compound & symmetry & case & theory & result \\
\hline
Sr$_2$GeO$_4$ & P2$_1$/c & F$_{\mathrm{O}}$, site 4e at 0.14 0.17 0.14 & r²SCAN with HSE06 band edges & transition level above valence band (+1/-1) 3.86 eV; transition level below conduction band (+1/-1) 1.66 eV \\
Cu$_2$B$_2$SeS$_3$ & C2 & H$_{\mathrm{i}}$, in the growth that favours it most & r²SCAN with HSE06 band edges & formation energy with Fermi level at valence band top (charge +1) 1.33 eV; formation energy with Fermi level at valence band top (charge -1) 3.15 eV \\